Calculated properties

Task: estimate the PBEsol result for the (100) surface of LiSiNO [Pca21] (5.2 Å film).
Answer: EA 2.46 eV